Calculated properties

At the PBEsol level, HfZrO4 in I41/a shows a lowest Γ-point phonon frequency excluding acoustic modes (imaginary reported as negative) of 85.54 1/cm, a mean high-frequency relative permittivity of 5.365, a long-wavelength index of refraction (isotropic average) of 2.316 and a birefringence (n_e − n_o) of -0.115.
At the LDA level, TiRu2Al in P4/mmm (+3% uniaxial strain along [001]) shows a lowest Γ-point phonon frequency excluding acoustic modes (imaginary reported as negative) of 156.3 1/cm.
According to GFN1-xTB (tight binding), Ge3Si in P3m1 (+1.5% biaxial strain in the (0001) plane, other dimensions held) has a lowest Γ-point phonon frequency excluding acoustic modes (imaginary reported as negative) of 44.02 1/cm.
At the PET-OMAD-S (machine-learned potential) level, YSc2In3N6 in P3m1, No. 156 shows a lowest Γ-point phonon frequency excluding acoustic modes (imaginary reported as negative) of 66.56 1/cm.
At the PBEsol level, Sn3In in Pm-3m, No. 221 shows a lowest Γ-point phonon frequency excluding acoustic modes (imaginary reported as negative) of 20.97 1/cm.
At the CHGNet 0.3.0 (machine-learned potential) level, SrCaSn2O6 in P4/mmm shows a lowest Γ-point phonon frequency excluding acoustic modes (imaginary reported as negative) of -200.6 1/cm.
At the CHGNet 0.3.0 (machine-learned potential) level, HfWO5 in I4mm, No. 107 shows a lowest Γ-point phonon frequency excluding acoustic modes (imaginary reported as negative) of -149.4 1/cm.
At the LDA level, RhIr3O8 in Cmmm, No. 65 shows a lowest Γ-point phonon frequency excluding acoustic modes (imaginary reported as negative) of 164.2 1/cm.
According to PBEsol, HgCdSb in F-43m, No. 216 (on the lattice of AgCdSb) has a lowest Γ-point phonon frequency excluding acoustic modes (imaginary reported as negative) of 110.2 1/cm.
According to PET-MAD-S 1.6 (machine-learned potential), ordered W0.5Mo0.5O3 in P4/mmm, No. 123 has a lowest Γ-point phonon frequency excluding acoustic modes (imaginary reported as negative) of -339.8 1/cm.
According to MACE-MPA-0 (machine-learned potential), ThNi2 in P6/mmm, No. 191 (on the lattice of ThCu2) has a lowest Γ-point phonon frequency excluding acoustic modes (imaginary reported as negative) of 51.63 1/cm.
According to MACE-MPA-0+D3(BJ) (machine-learned potential), ordered Hf0.75Zr0.25O2 in Pmm2, No. 25 (at 2 GPa) has a lowest Γ-point phonon frequency excluding acoustic modes (imaginary reported as negative) of 79.41 1/cm.
At the MACE-MPA-0 (machine-learned potential) level, FeAs in P63/mmc, No. 194 (remark: not the ground state) shows a lowest Γ-point phonon frequency excluding acoustic modes (imaginary reported as negative) of 92.30 1/cm.
At the PET-OMAD-S (machine-learned potential) level, Cs2CuSbBr6 in P4/mmm, No. 123 shows a lowest Γ-point phonon frequency excluding acoustic modes (imaginary reported as negative) of -60.36 1/cm.
According to PBEsol, wurtzite LiF (+1% biaxial strain in the (0001) plane) has a lowest Γ-point phonon frequency excluding acoustic modes (imaginary reported as negative) of 153.3 1/cm, a mean high-frequency relative permittivity of 1.904, a long-wavelength index of refraction (isotropic average) of 1.380 and a birefringence (n_e − n_o) of 0.006. Measurements on unstrained LiF (Fm-3m) find an electronic permittivity of 1.96 and a refractive index of 1.39 (at 580 nm).
According to r²SCAN, 8H-ZnS in P63mc, No. 186 has a lowest Γ-point phonon frequency excluding acoustic modes (imaginary reported as negative) of 33.79 1/cm, a mean high-frequency relative permittivity of 5.424, a long-wavelength index of refraction (isotropic average) of 2.329 and a birefringence (n_e − n_o) of 0.006. Measurements on ZnS (phase not stated) find an electronic permittivity of 5.07 (300 K) and a refractive index of 2.36 (Ag-activated scintillator). Measurements on ZnS (wurtzite, P63mc) find a size of the birefringence of 0.02.
At the SevenNet-0 (machine-learned potential) level, Sn2TiBiO6 in Fm-3m shows a lowest Γ-point phonon frequency excluding acoustic modes (imaginary reported as negative) of -205.6 1/cm.
According to PBE, Pb2SnTiO6 in R3m, No. 160 (-2% biaxial strain in the (0001) plane) has a lowest Γ-point phonon frequency excluding acoustic modes (imaginary reported as negative) of -93.40 1/cm, a mean high-frequency relative permittivity of 6.659, a long-wavelength index of refraction (isotropic average) of 2.580 and a birefringence (n_e − n_o) of -0.024.
According to PBEsol, SnC2O6 in C2, No. 5 has a lowest Γ-point phonon frequency excluding acoustic modes (imaginary reported as negative) of 83.89 1/cm.
At the r2SCAN+D3(BJ) level, trigonal Te (+1.5% biaxial strain in the (11-20) plane) shows a lowest Γ-point phonon frequency excluding acoustic modes (imaginary reported as negative) of 84.20 1/cm.
According to LDA, hexagonal NiS (+2.4% biaxial strain in the (0001) plane, other dimensions held) has a lowest Γ-point phonon frequency excluding acoustic modes (imaginary reported as negative) of 65.30 1/cm.
At the PET-OMAD-S (machine-learned potential) level, GaNbC2 in P63mc, No. 186 shows a lowest Γ-point phonon frequency excluding acoustic modes (imaginary reported as negative) of 73.93 1/cm.
At the r²SCAN level, CuAu-ordered GaAs0.5Sb0.5 in P-4m2, No. 115 shows a lowest Γ-point phonon frequency excluding acoustic modes (imaginary reported as negative) of 64.80 1/cm.
At the PW91 level, Na3Cl2Br in I4/mmm, No. 139 (+3% biaxial strain in the (110) plane) shows a lowest Γ-point phonon frequency excluding acoustic modes (imaginary reported as negative) of 56.80 1/cm.
At the PET-OMat-S (machine-learned potential) level, PtRu2Ni in P-6m2, No. 187 shows a lowest Γ-point phonon frequency excluding acoustic modes (imaginary reported as negative) of 95.93 1/cm.
At the PBE level, Al3Sn in Pm-3n, No. 223 (on the lattice of Zr3Sn) shows a lowest Γ-point phonon frequency excluding acoustic modes (imaginary reported as negative) of -52.35 1/cm.
At the EAM (force field) level, Fe6Co5Ni in Pmmm, No. 47 shows a lowest Γ-point phonon frequency excluding acoustic modes (imaginary reported as negative) of 101.1 1/cm.
At the PBE level, Zn2SeTe in P3m1 shows a lowest Γ-point phonon frequency excluding acoustic modes (imaginary reported as negative) of 45.14 1/cm.
At the CHGNet 0.3.0 (machine-learned potential) level, a two-dimensional crystal of ordered GeS0.5Se0.5 (+1% uniaxial strain along a shortest lattice vector) (remark: doubtful: it relaxed to a cell whose proportions differ from the given one's by over 8%) shows a lowest Γ-point phonon frequency excluding acoustic modes (imaginary reported as negative) of 52.31 1/cm.
According to PBEsol, PtCuGa in F-43m, No. 216 (on the lattice of PtCuNi) has a lowest Γ-point phonon frequency excluding acoustic modes (imaginary reported as negative) of 157.5 1/cm.
At the PBEsol level, wurtzite BeO in P63mc, No. 186 (+0.5% biaxial strain in the (0001) plane) shows a lowest Γ-point phonon frequency excluding acoustic modes (imaginary reported as negative) of 324.9 1/cm and a mean high-frequency relative permittivity of 3.126. In the lab, unstrained BeO (P63mc) shows an electronic permittivity of 2.95 (square of refractive index).
According to r2SCAN+rVV10, Hg2ZnS2Se in P3m1, No. 156 has a lowest Γ-point phonon frequency excluding acoustic modes (imaginary reported as negative) of 16.43 1/cm.